PET-OMat-S (machine-learned potential) run on CoRu7 in Amm2, under uniaxial strain of +1% in the [001] direction, other dimensions fixed finished: energy relative to the unstrained cell = 2.066 meV/atom, uniaxial stress, positive in tension = 4.825 GPa
PET-OMat-S (machine-learned potential) run on AlTi3HfN3 in P-6m2, -1% axial strain in the [11-20] direction finished: energy relative to the unstrained cell = 1.126 meV/atom, uniaxial stress, positive in tension = -3.037 GPa